DFT results

Within r2SCAN molecular dynamics, the recoil ejection of AlCl from the surface of clean Al(111) surface after addition of 7.3 Cl/nm² (kick along the outward normal to the group fragment of 1 Al and 1 Cl as a whole with ligands that it shared with its neighbours, which has 8 Al-Al and 1 Cl-Al bonds to the surface and whose Al lies 5.72 Å below the highest atom, 0.83 nm² cell at 0 K, one trajectory after a recoil of 3.503 eV) is found to have a kinetic energy of the fragment of 1 Al and 1 Cl along the normal (at 171.07 fs) of 0.41 eV, a kinetic energy of the fragment of 1 Al and 1 Cl along the normal (at 221.72 fs) of 0.23 eV, a kinetic energy of the fragment of 1 Al and 1 Cl along the normal (at 284.05 fs) of 0.20 eV and a kinetic energy of the fragment of 1 Al and 1 Cl along the normal (at 346.38 fs) of 0.19 eV.